Calculated properties

r2SCAN predicts that the (001) surface plane of GaFe7 (I4/mmm, #139) has an Ead of F using r²SCAN of -1.426 eV.
RPBE gives the (011) surface plane of Au6Cu5 (Immm, #71) a work function φ of 4.62 eV.
r2SCAN gives Ir2Mn (Cmmm, #65) a net spin moment of 0.00 μB per atom.
r2SCAN+rVV10 predicts that InYBa2Se5 (Cmc21, #36) has an incompressibility of 40 GPa.
r2SCAN predicts that Li7O2Cl3 (I4/mmm, #139) has a volume per atom of 12.5 Å^3/atom.
r2SCAN0 gives TiMg15Si8O32 (R-3m, #166) a formation energy from the elements of -3.07 eV/atom.
HSE06 predicts that TlCs4Br6 (P4/mnc, #128) has a theoretical minimum vertical gap between the valence and conduction bands of 0.55 eV.
r2SCAN gives rutile SnO2 (P42/mnm) an EST(h⁺) of 0.19 eV and a hole polaron level above the VBM of 1.11 eV.
r2SCAN gives alpha-strontium germanate a low-frequency dielectric constant of 8.0. In experiments on SrGeO3 (perovskite, Pm-3m), the static permittivity is 100 (approximate, powder compact, capacitance at 100 kHz, decompressed high-pressure phase, far-IR reflectivity and capacitance).
r2SCAN predicts that the (001) surface plane of Mn2GdGe2 (I4/mmm, #139) has a r2SCAN molecular adsorption energy of NH3 of -0.83 eV.
HSE06 predicts that HfK4Te4 (P42/nmc, #137) has a theoretical minimum vertical gap between the valence and conduction bands of 3.19 eV.
HSE06 gives rock salt strontium polonide a theoretical energy gap of 2.21 eV.